Computed values

| Crystal | Space group | System | Theory | Remark | Result | observed |
|---|---|---|---|---|---|---|
| NbCu2 | Fd-3m, No. 227 | neutral copper vacancy, 24-atom supercell, Cu-rich conditions | GGA-PBEsol | - | energy of formation 1.45 eV | - |
| MgHgZnS3 | P3m1, No. 156 | (11-20) surface, t_film = 6.0 Å | RPBE+U | - | electron affinity χ 3.73 eV | - |
| HfTa2C3 | Immm, No. 71 | (0 0 1) surface, t_film = 4.8 Å | r2SCAN meta-GGA | - | N(E) within ~0.2 eV of EF 0.572 states/eV per atom | - |
| Hg4S2TeSe | P-4m2, No. 115 | neutral selenium on the tellurium site, pure-element reservoirs, 32-atom supercell | GGA-PBEsol | - | energy of formation -0.21 eV | - |
| Hf3ZrTi2C3N3 | P31m | - | rev-vdW-DF2 | doubtful: it includes the strain energy of another functional's geometry | formation enthalpy -1.37 eV atom⁻¹ | - |
| vacancy-ordered double perovskite Cs2SnCl6 | Fm-3m, No. 225 | - | MACE-MPA-0 (machine-learned potential) | - | formation enthalpy -1.66 eV atom⁻¹ | - |
| WC-type VN | P-6m2 | C substituting for N, 12.5% C | GGA-PBE | doubtful | N(E) within ~0.4 eV of EF 0.349 states/eV per atom | - |
| ordered PbSe0.75Te0.25 | C2/m, No. 12 | (1 0 0) surface, t_film = 21.4 Å | r2SCAN meta-GGA | - | electron affinity χ 4.46 eV | - |
| Co2P | I4/mmm, No. 139 | ε_biaxial = +1.5%, strain plane (001) | GGA-PBEsol | - | N(E) within ~0.4 eV of EF 0.626 states/eV per atom | - |
| In2Ga3AsN4 | P1, No. 1 | beryllium on the gallium site (site 1 of 3), 1/9 substitution | GGA-PBEsol | doubtful: the moment doesn't fit the electron count, so bands are partly filled on this k-mesh | net μ_spin per cell 0.887 Bohr magnetons; maximum local spin moment 0.141 Bohr magnetons | - |
| ZrO2 | P42/nmc | (100) surface, 3.6 Å film | GGA-PBEsol | doubtful: it includes the strain energy of another functional's geometry | surface energy per unit area 0.92 J m⁻² | ZrO2 (tetragonal, P42/nmc): mean surface energy 0.9 J/m² (powder, nanostructure, surface enthalpy, nanocrystalline, area from XRD crystallite size, oxide melt solution calorimetry) |
| rhombohedral Sb | R-3m, No. 166 | (0001) surface, t_film = 14.7 Å | PW91 | - | work function φ 4.26 eV | Sb (rhombohedral, R-3m): work function 4.55 eV |